Calculated properties

crystal	symmetry	method	density [g/cm³]	energy above competing phases [meV/atom]
Ag1 Er1 O8 W2	C2/m	HSE	8.46	6